DFT results

| crystal | system | functional | result |
|---|---|---|---|
| first-order saddle point on the gas-phase protolysis pathway from Ti(OH)$_3$F + H$_2$O to Ti(OH)$_4$ + HF | singlet PES | ωB97X-D3(BJ) | length of the breaking Ti–F bond 2.24 Å; Mayer bond order of the breaking Ti–F bond 0.39; length of the breaking H–O bond 1.20 Å; Mayer bond order of the breaking H–O bond 0.47; incipient Ti–O bond distance 1.99 Å; Mayer bond order of the developing titanium–oxygen bond 0.65 |
| the reactant complex of the gas-phase ligand exchange Ti(C2H5)F3 + Zn(C2H5)2 → Ti(C2H5)2F2 + Zn(C2H5)F | singlet | ωB97X-D3(BJ) | length of the Ti–F bond that is cleaved in the reaction 1.77 Å; bond order (Mayer) of the Ti–F bond broken on going from reactants to products 0.89; length of the Zn–C bond that is cleaved in the reaction 1.97 Å; bond order (Mayer) of the Zn–C bond broken on going from reactants to products 0.92; r_Ti–C (bond formed during the reaction) 3.12 Å; MBO of the Ti–C bond that forms in the reaction 0.07 |